Q: What does PET-OMat-S (machine-learned potential) give for Ti3CuRh2 (space group P4/mmm, no. 123)?
A: The ΔE_f is -0.51 eV/atom.

Task: estimate the LAK result for BaCoNiAs2 (space group I-4m2, no. 119) (remark: doubtful: it includes the strain energy of another functional's geometry).
Answer: ΔE_f -0.58 eV/atom

Task: estimate the rMS-RPBEl result for Ti2TaC3 (space group Immm, no. 71).
Answer: ΔE_f -0.87 eV/atom

Task: estimate the AM05 result for VCr2SiC4 (space group P3m1, no. 156).
Answer: ΔE_f 0.25 eV/atom

Q: What does MACE-MPA-0 (machine-learned potential) give for Ba2CdCu (space group R3m)?
A: The ΔE_f is -0.13 eV/atom.

Task: estimate the MACE-MPA-0 (machine-learned potential) result for Ba3Mg3Pd3ZnCd2 (space group Cm).
Answer: ΔE_f -0.43 eV/atom

Q: What does hybrid DFT (HSE06) give for SnPb4Se2Te3 (space group R3m)?
A: The ΔE_f is -0.48 eV/atom.

Task: estimate the DFT (PBEsol) result for Sc2SbTe (space group P4/mmm, no. 123).
Answer: ΔE_f -1.11 eV/atom

Task: estimate the OFR2 result for Al4GaN5 (space group Immm).
Answer: ΔE_f -1.16 eV/atom

Q: What does MS-B86bl give for AlSnO3 (space group P-31m)?
A: The ΔE_f is -2.08 eV/atom.

Task: estimate the r²SCAN+rVV10 result for Hf3ZrC4 (space group Pm-3m, no. 221) (remark: doubtful: it includes the strain energy of another functional's geometry).
Answer: ΔE_f -1.16 eV/atom

Q: What does SevenNet-l3i5 (machine-learned potential) give for LaLuTa2O8 (space group C2, no. 5)?
A: The ΔE_f is -3.25 eV/atom.